First-principles data

- galena (lead sulphide), interstitial nickel atom: HSE06 (remark: a lower state may be missing; a further charge may be stable; a charge may not be stable; this method missed its lab check) highest stable charge 2 e
- reaction Al(CH3CH(CH2)CH3)3* + Ni(tmeda)Cl2* → Al(CH3CH(CH2)CH3)3Cl* + Ni(tmeda)Cl* on Al-terminated NiAl(100), tmeda: tetramethylethylenediamine: r2SCAN+rVV10//rev-vdW-DF2 (remark: the same calculation in rev-vdW-DF2 missed its lab check; only an estimate, as no saddle converged) activation barrier from the separately adsorbed reactants 1.68 eV